Calculated properties

Crystal & Space group & Case & Theory & Remark & Result \\
\hline
BSe & - & neutral selenium vacancy defect in a sheet, 36-atom simulation cell & DFT (r2SCAN) & - & calculated largest eigenvalue gap in the neighborhood of the Fermi level 0.803 eV; calculated HOMO-LUMO gap 0.699 eV \\
K$_6$Fe$_2$O$_5$ & Cm & - & DFT-PBEsol & - & highest spin magnetic moment among all atomic sites 2.978 Bohr magnetons \\
Mg$_2$FeCo$_3$ & R$\bar{3}$m & - & HISS & doubtful: the result may owe much to the strain of another method's geometry & electronic DOS in a window of about ±0.4 eV centered on the Fermi energy 0.215 states/eV per atom; spin polarization P close to the Fermi level 12.56 %; highest spin magnetic moment among all atomic sites 3.280 Bohr magnetons \\
HfTeH$_2$ & R3m & arsenic at the tellurium position, substitution level 1/16 & hybrid DFT (HSE06) & doubtful & substitutional energy 0.66 eV \\
RhNiPt$_3$ & Cm & - & MACE-MPA-0 (machine-learned potential) & - & volume 14.6 Å³ per atom \\
Ru3Ir & P63/mmc & (0001) surface, 8.6 Å film & HISS & - & E$_{vac}$ − E$_F$ 5.10 eV \\
Cu$_2$HgGeSTe$_3$ & Cm & - & PET-MAD-S 1.6 (machine-learned potential) & - & polycrystalline shear modulus in the Voigt-Reuss-Hill approximation 20.92 GPa; Young's modulus (Voigt–Reuss–Hill average) 55.56 GPa; ν$_{VRH}$ 0.328; polycrystalline P-wave velocity 3.566 km/s; S-wave velocity of the polycrystalline material 1.804 km/s; Debye temperature from elastic constants 202.4 K \\
WCo$_4$ & I4/m & - & MS0 & - & electronic DOS in a window of about ±0.4 eV centered on the Fermi energy 0.510 states/eV per atom; spin polarization P close to the Fermi level -43.61 %; highest spin magnetic moment among all atomic sites 1.385 Bohr magnetons \\
HfNb$_3$Mo$_2$N$_6$ & P3m1 & oxygen at the nitrogen position (site 5 of 6), doped with 4.17% oxygen & DFT-PBEsol & - & electronic DOS in a window of about ±0.4 eV centered on the Fermi energy 0.421 states/eV per atom \\
VNiGa & I4mm & neutral nickel-on-vanadium antisite, 27-atom simulation cell, with respect to the elemental phases & PET-OMat-S (machine-learned potential) & - & energy of formation 0.36 eV \\
LaIn$_3$Bi$_2$ (001) & C2/c & t$_{film}$ = 4.6 Å & DFT (r2SCAN) & - & ⟨d$_{NN}$⟩ 3.014 Å; film thickness t from the outermost nuclear positions 2.933 Å; closest atom–atom distance 2.956 Å \\
PtNi2 & I41/amd & (001) surface, 22.0 Å film & DFT (r2SCAN) & - & electronic DOS in a window of about ±0.2 eV centered on the Fermi energy 1.106 states/eV per atom; spin polarization P close to the Fermi level -77.09 %; highest spin magnetic moment among all atomic sites 0.943 Bohr magnetons \\
Fe3GeTe2 & P63/mmc & sheet, 1 layer & r²SCAN+D3(BJ) & - & electronic DOS in a window of about ±0.2 eV centered on the Fermi energy 0.452 states/eV per atom; spin polarization P close to the Fermi level 28.10 %; highest spin magnetic moment among all atomic sites 2.818 Bohr magnetons \\
MnFe8Pt3 & P2/m & Ag substituting for Pt (next to 11 Fe and 1 Mn), 1 in 6 & hybrid DFT (HSE06) & not the ground state; doubtful: it includes the strain energy of another functional's geometry & substitutional energy 1.78 eV \\
AlInGa3P5 & Cm & - & MACE-MPA-0+D3(BJ) (machine-learned potential) & - & heat of formation -0.38 eV atom⁻¹ \\
V$_5$MoMn$_4$ (101) & P4/mmm & t$_{film}$ = 8.5 Å & MACE-MPA-0 (machine-learned potential) & - & surface energy σ 3.05 J/m2 \\